Calculated properties

G0W0@PBEsol predicts that LaHfN$_2$ in R$\bar{3}$m (start: PBEsol) has a G0W0/PBEsol hot-electron lifetime at 2 eV of 7.4 fs, an electron inelastic mean free path at 2 eV (G0W0 on top of PBEsol) of 3.4 nm, a PBEsol+G0W0 quasiparticle lifetime of holes 2 eV below the Fermi level of 19.4 fs, a PBEsol+G₀W₀ inelastic mean free path (IMFP) of 2 eV holes of 6.3 nm and an electron inelastic mean free path at 5 eV (G0W0 on top of PBEsol) of 1.0 nm. G0W0@PBEsol predicts that LuCuGe in P$\bar{6}$m2 (start: PBEsol) has a G0W0/PBEsol hot-electron lifetime at 2 eV of 7.0 fs, an electron inelastic mean free path at 2 eV (G0W0 on top of PBEsol) of 3.7 nm, a PBEsol+G0W0 quasiparticle lifetime of holes 2 eV below the Fermi level of 4.9 fs, a PBEsol+G₀W₀ inelastic mean free path (IMFP) of 2 eV holes of 2.6 nm and an electron inelastic mean free path at 5 eV (G0W0 on top of PBEsol) of 1.1 nm. G0W0@PBEsol predicts that half-Heusler MnNiSb in F-43m has a G0W0/PBEsol hot-electron lifetime at 2 eV of 5.1 fs, an electron inelastic mean free path at 2 eV (G0W0 on top of PBEsol) of 2.1 nm, an electron inelastic mean free path at 5 eV (G0W0 on top of PBEsol) of 1.4 nm, a PBEsol+G0W0 quasiparticle lifetime of holes 2 eV below the Fermi level of 7.8 fs, a PBEsol+G₀W₀ inelastic mean free path (IMFP) of 2 eV holes of 1.0 nm and a λ$_{maj}$/λ$_{min}$ for 2 eV electrons (G0W0/PBEsol) of 4.1. G0W0@PBEsol gives Sc$_6$Co$_2$In in Immm a G0W0/PBEsol hot-electron lifetime at 2 eV of 3.3 fs, an electron inelastic mean free path at 2 eV (G0W0 on top of PBEsol) of 0.4 nm, an electron inelastic mean free path at 5 eV (G0W0 on top of PBEsol) of 0.2 nm, a PBEsol+G0W0 quasiparticle lifetime of holes 2 eV below the Fermi level of 2.9 fs and a PBEsol+G₀W₀ inelastic mean free path (IMFP) of 2 eV holes of 0.3 nm. G0W0@PBEsol gives MnNiAs in Pnma a G0W0/PBEsol hot-electron lifetime at 2 eV of 2.0 fs, an electron inelastic mean free path at 2 eV (G0W0 on top of PBEsol) of 0.4 nm, an electron inelastic mean free path at 5 eV (G0W0 on top of PBEsol) of 0.9 nm, a PBEsol+G0W0 quasiparticle lifetime of holes 2 eV below the Fermi level of 4.5 fs, a PBEsol+G₀W₀ inelastic mean free path (IMFP) of 2 eV holes of 0.4 nm and a λ$_{maj}$/λ$_{min}$ for 2 eV electrons (G0W0/PBEsol) of 8.8. G0W0@PBEsol predicts that In$_3$Se$_2$ in R$\bar{3}$m (start: PBEsol) has a G0W0/PBEsol hot-electron lifetime at 2 eV of 6.6 fs, an electron inelastic mean free path at 2 eV (G0W0 on top of PBEsol) of 3.1 nm, a PBEsol+G0W0 quasiparticle lifetime of holes 2 eV below the Fermi level of 5.1 fs, a PBEsol+G₀W₀ inelastic mean free path (IMFP) of 2 eV holes of 2.4 nm and an electron inelastic mean free path at 5 eV (G0W0 on top of PBEsol) of 1.2 nm. G0W0@PBEsol gives AgAsSe$_2$ in R$\bar{3}$m (start: PBEsol) a G0W0/PBEsol hot-electron lifetime at 2 eV of 11.8 fs, an electron inelastic mean free path at 2 eV (G0W0 on top of PBEsol) of 8.5 nm, a PBEsol+G0W0 quasiparticle lifetime of holes 2 eV below the Fermi level of 10.1 fs, a PBEsol+G₀W₀ inelastic mean free path (IMFP) of 2 eV holes of 7.4 nm and an electron inelastic mean free path at 5 eV (G0W0 on top of PBEsol) of 1.8 nm. G0W0@PBEsol predicts that PdCd in P4/mmm (start: PBEsol) has a G0W0/PBEsol hot-electron lifetime at 2 eV of 12.6 fs, an electron inelastic mean free path at 2 eV (G0W0 on top of PBEsol) of 18.1 nm, a PBEsol+G0W0 quasiparticle lifetime of holes 2 eV below the Fermi level of 12.0 fs, a PBEsol+G₀W₀ inelastic mean free path (IMFP) of 2 eV holes of 2.7 nm and an electron inelastic mean free path at 5 eV (G0W0 on top of PBEsol) of 3.8 nm. G0W0@PBEsol gives Zr$_2$AsSe in R3m (start: PBEsol) a G0W0/PBEsol hot-electron lifetime at 2 eV of 4.0 fs, an electron inelastic mean free path at 2 eV (G0W0 on top of PBEsol) of 1.2 nm, a PBEsol+G0W0 quasiparticle lifetime of holes 2 eV below the Fermi level of 5.8 fs, a PBEsol+G₀W₀ inelastic mean free path (IMFP) of 2 eV holes of 2.6 nm and an electron inelastic mean free path at 5 eV (G0W0 on top of PBEsol) of 0.6 nm. G0W0@PBEsol predicts that 1T-PtTe$_2$ (start: PBEsol) has a G0W0/PBEsol hot-electron lifetime at 2 eV of 4.8 fs, an electron inelastic mean free path at 2 eV (G0W0 on top of PBEsol) of 3.3 nm, a PBEsol+G0W0 quasiparticle lifetime of holes 2 eV below the Fermi level of 9.6 fs, a PBEsol+G₀W₀ inelastic mean free path (IMFP) of 2 eV holes of 5.6 nm and an electron inelastic mean free path at 5 eV (G0W0 on top of PBEsol) of 2.5 nm. G0W0@PBEsol gives NiRu$_3$ in P6$_3$/mmc (start: PBEsol) a G0W0/PBEsol hot-electron lifetime at 2 eV of 3.7 fs, an electron inelastic mean free path at 2 eV (G0W0 on top of PBEsol) of 1.98 nm, a PBEsol+G0W0 quasiparticle lifetime of holes 2 eV below the Fermi level of 5.0 fs, a PBEsol+G₀W₀ inelastic mean free path (IMFP) of 2 eV holes of 1.3 nm and an electron inelastic mean free path at 5 eV (G0W0 on top of PBEsol) of 1.7 nm. G0W0@PBEsol predicts that Ni in Fm-3m has a G0W0/PBEsol hot-electron lifetime at 2 eV of 3.8 fs, an electron inelastic mean free path at 2 eV (G0W0 on top of PBEsol) of 4.5 nm, an electron inelastic mean free path at 5 eV (G0W0 on top of PBEsol) of 1.8 nm, a PBEsol+G0W0 quasiparticle lifetime of holes 2 eV below the Fermi level of 1.5 fs, a PBEsol+G₀W₀ inelastic mean free path (IMFP) of 2 eV holes of 0.4 nm and a λ$_{maj}$/λ$_{min}$ for 2 eV electrons (G0W0/PBEsol) of 4.3. G0W0@PBEsol gives hcp Ru in P6$_3$/mmc (start: PBEsol) a G0W0/PBEsol hot-electron lifetime at 2 eV of 4.4 fs, an electron inelastic mean free path at 2 eV (G0W0 on top of PBEsol) of 2.0 nm, a PBEsol+G0W0 quasiparticle lifetime of holes 2 eV below the Fermi level of 7.3 fs, a PBEsol+G₀W₀ inelastic mean free path (IMFP) of 2 eV holes of 3.0 nm and an electron inelastic mean free path at 5 eV (G0W0 on top of PBEsol) of 1.9 nm. G0W0@PBEsol gives InTi$_4$N$_3$ in P6$_3$/mmc (start: PBEsol) a G0W0/PBEsol hot-electron lifetime at 2 eV of 4.2 fs, an electron inelastic mean free path at 2 eV (G0W0 on top of PBEsol) of 0.8 nm, a PBEsol+G0W0 quasiparticle lifetime of holes 2 eV below the Fermi level of 5.7 fs, a PBEsol+G₀W₀ inelastic mean free path (IMFP) of 2 eV holes of 2.4 nm and an electron inelastic mean free path at 5 eV (G0W0 on top of PBEsol) of 0.3 nm. G0W0@PBEsol predicts that FeCoB in Fmmm has a G0W0/PBEsol hot-electron lifetime at 2 eV of 2.6 fs, an electron inelastic mean free path at 2 eV (G0W0 on top of PBEsol) of 0.9 nm, an electron inelastic mean free path at 5 eV (G0W0 on top of PBEsol) of 0.8 nm, a PBEsol+G0W0 quasiparticle lifetime of holes 2 eV below the Fermi level of 2.5 fs, a PBEsol+G₀W₀ inelastic mean free path (IMFP) of 2 eV holes of 0.5 nm and a λ$_{maj}$/λ$_{min}$ for 2 eV electrons (G0W0/PBEsol) of 5.1. G0W0@PBEsol gives SrAuAs in P6$_3$/mmc (start: PBEsol) a G0W0/PBEsol hot-electron lifetime at 2 eV of 13.9 fs, an electron inelastic mean free path at 2 eV (G0W0 on top of PBEsol) of 7.6 nm, a PBEsol+G0W0 quasiparticle lifetime of holes 2 eV below the Fermi level of 12.6 fs, a PBEsol+G₀W₀ inelastic mean free path (IMFP) of 2 eV holes of 6.9 nm and an electron inelastic mean free path at 5 eV (G0W0 on top of PBEsol) of 1.5 nm. G0W0@PBEsol gives schreibersite (Fe$_3$P) a G0W0/PBEsol hot-electron lifetime at 2 eV of 2.6 fs, an electron inelastic mean free path at 2 eV (G0W0 on top of PBEsol) of 0.5 nm, an electron inelastic mean free path at 5 eV (G0W0 on top of PBEsol) of 0.5 nm, a PBEsol+G0W0 quasiparticle lifetime of holes 2 eV below the Fermi level of 2.8 fs, a PBEsol+G₀W₀ inelastic mean free path (IMFP) of 2 eV holes of 0.2 nm and a λ$_{maj}$/λ$_{min}$ for 2 eV electrons (G0W0/PBEsol) of 8.9. G0W0@PBEsol predicts that Co$_2$Pd in Pnma has a G0W0/PBEsol hot-electron lifetime at 2 eV of 2.8 fs, an electron inelastic mean free path at 2 eV (G0W0 on top of PBEsol) of 2.9 nm, an electron inelastic mean free path at 5 eV (G0W0 on top of PBEsol) of 1.5 nm, a PBEsol+G0W0 quasiparticle lifetime of holes 2 eV below the Fermi level of 2.2 fs, a PBEsol+G₀W₀ inelastic mean free path (IMFP) of 2 eV holes of 0.4 nm and a λ$_{maj}$/λ$_{min}$ for 2 eV electrons (G0W0/PBEsol) of 9.7. G0W0@PBEsol gives Mn$_3$SiC in Cmcm a G0W0/PBEsol hot-electron lifetime at 2 eV of 3.4 fs, an electron inelastic mean free path at 2 eV (G0W0 on top of PBEsol) of 0.7 nm, an electron inelastic mean free path at 5 eV (G0W0 on top of PBEsol) of 0.5 nm, a PBEsol+G0W0 quasiparticle lifetime of holes 2 eV below the Fermi level of 2.7 fs, a PBEsol+G₀W₀ inelastic mean free path (IMFP) of 2 eV holes of 0.5 nm and a λ$_{maj}$/λ$_{min}$ for 2 eV electrons (G0W0/PBEsol) of 5.3. G0W0@PBEsol predicts that Ti$_3$Bi$_2$ in R$\bar{3}$m (start: PBEsol) has a G0W0/PBEsol hot-electron lifetime at 2 eV of 2.81 fs, an electron inelastic mean free path at 2 eV (G0W0 on top of PBEsol) of 0.4 nm, a PBEsol+G0W0 quasiparticle lifetime of holes 2 eV below the Fermi level of 3.9 fs, a PBEsol+G₀W₀ inelastic mean free path (IMFP) of 2 eV holes of 1.0 nm and an electron inelastic mean free path at 5 eV (G0W0 on top of PBEsol) of 0.4 nm. G0W0@PBEsol gives CuAl2-type Fe$_2$B a G0W0/PBEsol hot-electron lifetime at 2 eV of 2.7 fs, an electron inelastic mean free path at 2 eV (G0W0 on top of PBEsol) of 0.7 nm, an electron inelastic mean free path at 5 eV (G0W0 on top of PBEsol) of 0.8 nm, a PBEsol+G0W0 quasiparticle lifetime of holes 2 eV below the Fermi level of 3.0 fs, a PBEsol+G₀W₀ inelastic mean free path (IMFP) of 2 eV holes of 0.6 nm and a λ$_{maj}$/λ$_{min}$ for 2 eV electrons (G0W0/PBEsol) of 5.8. G0W0@PBEsol gives W$_3$Mo in Fm$\bar{3}$m (start: PBEsol) a G0W0/PBEsol hot-electron lifetime at 2 eV of 13.0 fs, an electron inelastic mean free path at 2 eV (G0W0 on top of PBEsol) of 6.8 nm, a PBEsol+G0W0 quasiparticle lifetime of holes 2 eV below the Fermi level of 15.2 fs, a PBEsol+G₀W₀ inelastic mean free path (IMFP) of 2 eV holes of 7.9 nm and an electron inelastic mean free path at 5 eV (G0W0 on top of PBEsol) of 1.8 nm. G0W0@PBEsol predicts that Pt$_3$Ag$_2$ in R$\bar{3}$m (start: PBEsol) has a G0W0/PBEsol hot-electron lifetime at 2 eV of 6.6 fs, an electron inelastic mean free path at 2 eV (G0W0 on top of PBEsol) of 8.3 nm, a PBEsol+G0W0 quasiparticle lifetime of holes 2 eV below the Fermi level of 3.1 fs, a PBEsol+G₀W₀ inelastic mean free path (IMFP) of 2 eV holes of 1.1 nm and an electron inelastic mean free path at 5 eV (G0W0 on top of PBEsol) of 2.87 nm. G0W0@PBEsol predicts that Pt$_2$In$_3$ in P$\bar{3}$m1 (start: PBEsol) has a G0W0/PBEsol hot-electron lifetime at 2 eV of 16.3 fs, an electron inelastic mean free path at 2 eV (G0W0 on top of PBEsol) of 13.3 nm, a PBEsol+G0W0 quasiparticle lifetime of holes 2 eV below the Fermi level of 17.1 fs, a PBEsol+G₀W₀ inelastic mean free path (IMFP) of 2 eV holes of 7.5 nm and an electron inelastic mean free path at 5 eV (G0W0 on top of PBEsol) of 3.1 nm. G0W0@PBEsol gives Fe$_5$GaGe$_2$ in I4/mmm a G0W0/PBEsol hot-electron lifetime at 2 eV of 2.2 fs, an electron inelastic mean free path at 2 eV (G0W0 on top of PBEsol) of 0.9 nm, an electron inelastic mean free path at 5 eV (G0W0 on top of PBEsol) of 1.1 nm, a PBEsol+G0W0 quasiparticle lifetime of holes 2 eV below the Fermi level of 2.9 fs, a PBEsol+G₀W₀ inelastic mean free path (IMFP) of 2 eV holes of 0.4 nm and a λ$_{maj}$/λ$_{min}$ for 2 eV electrons (G0W0/PBEsol) of 12.6. G0W0@PBEsol gives MnP-type PdSi in Pnma (start: PBEsol) a G0W0/PBEsol hot-electron lifetime at 2 eV of 9.2 fs, an electron inelastic mean free path at 2 eV (G0W0 on top of PBEsol) of 6.3 nm, a PBEsol+G0W0 quasiparticle lifetime of holes 2 eV below the Fermi level of 13.9 fs, a PBEsol+G₀W₀ inelastic mean free path (IMFP) of 2 eV holes of 6.6 nm and an electron inelastic mean free path at 5 eV (G0W0 on top of PBEsol) of 1.8 nm. G0W0@PBEsol gives Pt$_3$Cd$_2$ in I4/mmm (start: PBEsol) a G0W0/PBEsol hot-electron lifetime at 2 eV of 9.7 fs, an electron inelastic mean free path at 2 eV (G0W0 on top of PBEsol) of 10.6 nm, a PBEsol+G0W0 quasiparticle lifetime of holes 2 eV below the Fermi level of 4.0 fs, a PBEsol+G₀W₀ inelastic mean free path (IMFP) of 2 eV holes of 1.1 nm and an electron inelastic mean free path at 5 eV (G0W0 on top of PBEsol) of 3.2 nm. G0W0@PBEsol predicts that Li$_3$ScAs$_2$ in P$\bar{3}$m1 (start: PBEsol) has a G0W0/PBEsol hot-electron lifetime at 2 eV of 10.2 fs, an electron inelastic mean free path at 2 eV (G0W0 on top of PBEsol) of 2.06 nm, a PBEsol+G0W0 quasiparticle lifetime of holes 2 eV below the Fermi level of 13.9 fs, a PBEsol+G₀W₀ inelastic mean free path (IMFP) of 2 eV holes of 5.9 nm and an electron inelastic mean free path at 5 eV (G0W0 on top of PBEsol) of 1.2 nm. G0W0@PBEsol gives Mg$_3$TaIr$_4$ in P4/mmm (start: PBEsol) a G0W0/PBEsol hot-electron lifetime at 2 eV of 13.7 fs, an electron inelastic mean free path at 2 eV (G0W0 on top of PBEsol) of 5.9 nm, a PBEsol+G0W0 quasiparticle lifetime of holes 2 eV below the Fermi level of 9.6 fs, a PBEsol+G₀W₀ inelastic mean free path (IMFP) of 2 eV holes of 2.7 nm and an electron inelastic mean free path at 5 eV (G0W0 on top of PBEsol) of 1.8 nm. G0W0@PBEsol predicts that FeBe$_3$ in Pm$\bar{3}$m has a G0W0/PBEsol hot-electron lifetime at 2 eV of 3.7 fs, an electron inelastic mean free path at 2 eV (G0W0 on top of PBEsol) of 3.1 nm, an electron inelastic mean free path at 5 eV (G0W0 on top of PBEsol) of 1.3 nm, a PBEsol+G0W0 quasiparticle lifetime of holes 2 eV below the Fermi level of 5.9 fs, a PBEsol+G₀W₀ inelastic mean free path (IMFP) of 2 eV holes of 1.5 nm and a λ$_{maj}$/λ$_{min}$ for 2 eV electrons (G0W0/PBEsol) of 2.4. G0W0@PBEsol gives L12 Fe$_3$Ga in Pm$\bar{3}$m a G0W0/PBEsol hot-electron lifetime at 2 eV of 3.3 fs, an electron inelastic mean free path at 2 eV (G0W0 on top of PBEsol) of 1.3 nm, an electron inelastic mean free path at 5 eV (G0W0 on top of PBEsol) of 1.0 nm, a PBEsol+G0W0 quasiparticle lifetime of holes 2 eV below the Fermi level of 3.3 fs, a PBEsol+G₀W₀ inelastic mean free path (IMFP) of 2 eV holes of 0.5 nm and a λ$_{maj}$/λ$_{min}$ for 2 eV electrons (G0W0/PBEsol) of 24.4. G0W0@PBEsol predicts that fluorite-type NiSi$_2$ (start: PBEsol) has a G0W0/PBEsol hot-electron lifetime at 2 eV of 10.5 fs, an electron inelastic mean free path at 2 eV (G0W0 on top of PBEsol) of 8.5 nm, a PBEsol+G0W0 quasiparticle lifetime of holes 2 eV below the Fermi level of 14.4 fs, a PBEsol+G₀W₀ inelastic mean free path (IMFP) of 2 eV holes of 8.61 nm and an electron inelastic mean free path at 5 eV (G0W0 on top of PBEsol) of 3.6 nm.